{"compound": "triclinic Re₃S₄Cl", "space_group": "#2", "system": "(001) in-plane biaxial strain of -3%", "method": "PBE+D3(BJ)", "direction-averaged hole mass mh (harmonic mean) [mₑ]": 0.632, "strain energy [meV atom⁻¹]": 19.05, "avg. in-plane stress (+ = tension) [GPa]": -5.347}